MnPtNi2 (C2/m) by HSE03 => electronic DOS in a window of about ±0.4 eV centered on the Fermi energy 0.380 states/eV per atom, near-E_F spin polarization -36.10 %, largest local magnetic moment (spin contribution) 4.214 μB
Nb6CN5 (P-6m2) by vdW-DF-cx => electronic DOS in a window of about ±0.4 eV centered on the Fermi energy 0.298 states/eV per atom
LuScN2 (P3m1) by optB88-vdW => electronic DOS in a window of about ±0.4 eV centered on the Fermi energy 0.041 states/eV per atom
Nb2Pt (P4/nmm) by DFT-PBEsol => electronic DOS in a window of about ±0.4 eV centered on the Fermi energy 0.807 states/eV per atom
Mg3Zn3Y4Mn2 (I4/mmm) by DFT-PBEsol => electronic DOS in a window of about ±0.4 eV centered on the Fermi energy 0.876 states/eV per atom, near-E_F spin polarization -17.89 %, Γ-point frequency of the computational cell's topmost phonon branch 280.4 cm⁻¹, largest local magnetic moment (spin contribution) 3.682 μB
YRhPb (P4/nmm) by HSE03 => electronic DOS in a window of about ±0.4 eV centered on the Fermi energy 0.499 states/eV per atom
In2Ga5P3Bi4 (R3m) by DFT (LDA) => electronic DOS in a window of about ±0.4 eV centered on the Fermi energy 0.102 states/eV per atom
Ti2Cu5Pd (I4/mmm) by DFT-r2SCAN => electronic DOS in a window of about ±0.4 eV centered on the Fermi energy 1.013 states/eV per atom, near-E_F spin polarization 29.64 %, Γ-point frequency of the computational cell's topmost phonon branch 246.9 cm⁻¹, largest local magnetic moment (spin contribution) 0.914 μB
Ti5VC6 (P-3m1) by DFT-HSE06 => electronic DOS in a window of about ±0.4 eV centered on the Fermi energy 0.167 states/eV per atom
V6Pd2CuAu (Amm2) by DFT-HSE06 => electronic DOS in a window of about ±0.4 eV centered on the Fermi energy 0.573 states/eV per atom, energy of mixing ΔE_mix (reference states: V3PdCu and V3PdAu, both in space group I4mm) 4.429 meV/atom
VSn (Cmmm) by rev-vdW-DF2 => electronic DOS in a window of about ±0.4 eV centered on the Fermi energy 0.804 states/eV per atom
Ti4LiCu (Cmmm) by DFT-r2SCAN => electronic DOS in a window of about ±0.4 eV centered on the Fermi energy 0.732 states/eV per atom
Nb8Ni3Ru (C2/m), -2% biaxial strain in the (001) plane by DFT-PBEsol => electronic DOS in a window of about ±0.4 eV centered on the Fermi energy 0.981 states/eV per atom, elastic strain energy 10.46 meV/atom, average in-plane stress (tensile positive) -5.370 GPa
SrNiSn3 (Fmm2) by r²SCAN+rVV10 => electronic DOS in a window of about ±0.4 eV centered on the Fermi energy 0.341 states/eV per atom
HfTiS2Se2 (P-3m1) by r²SCAN+D3(BJ) => electronic DOS in a window of about ±0.4 eV centered on the Fermi energy 0.299 states/eV per atom
Sr2Sn2AsP (Pm) by vdW-DF2 => electronic DOS in a window of about ±0.4 eV centered on the Fermi energy 0.467 states/eV per atom
Ag2CdSe4 (I41/a), at 4 GPa by r²SCAN+rVV10 (remark: doubtful: the cell's symmetry or starting geometry may have kept it from a lower structure) => electronic DOS in a window of about ±0.4 eV centered on the Fermi energy 0.317 states/eV per atom
SrCaIr4Ge4 (Cmmm) by DFT (LDA) => electronic DOS in a window of about ±0.4 eV centered on the Fermi energy 0.298 states/eV per atom, energy of mixing ΔE_mix (reference states: SrIr2Ge2 and CaIr2Ge2, both in space group I4/mmm) 2.956 meV/atom
Hf2ZrGa3Al6 (Fmmm) by LAK => electronic DOS in a window of about ±0.4 eV centered on the Fermi energy 0.279 states/eV per atom
Hf3Fe2CoPt6 (C2/m) by DFT-PBEsol (remark: doubtful: it relaxed to a cell whose proportions differ from the given one's by over 8%) => electronic DOS in a window of about ±0.4 eV centered on the Fermi energy 0.605 states/eV per atom, near-E_F spin polarization -76.97 %, modulus of rigidity (Hill average) 120.0 GPa, aggregate Young's modulus Y (VRH) 307.3 GPa, Γ-point frequency of the computational cell's topmost phonon branch 214.7 cm⁻¹, largest local magnetic moment (spin contribution) 2.115 μB
Ag3Tl3TeSe5 (Cm) by DFT-r2SCAN => electronic DOS in a window of about ±0.4 eV centered on the Fermi energy 0.520 states/eV per atom, Γ-point frequency of the computational cell's topmost phonon branch 142.2 cm⁻¹, energy of mixing ΔE_mix (reference states: AgTlSe2 and AgTlTe2, both in space group R-3m) 4.007 meV/atom
Rh10ZnCd (I4/mmm) by DFT (LDA) => electronic DOS in a window of about ±0.4 eV centered on the Fermi energy 1.260 states/eV per atom
Pt10PbGe (P-1) by GAM => electronic DOS in a window of about ±0.4 eV centered on the Fermi energy 0.786 states/eV per atom
SrRuO4F (C2/m), on the lattice of CaRuO4F by DFT-r2SCAN => electronic DOS in a window of about ±0.4 eV centered on the Fermi energy 0.366 states/eV per atom, near-E_F spin polarization 91.67 %, largest local magnetic moment (spin contribution) 0.453 μB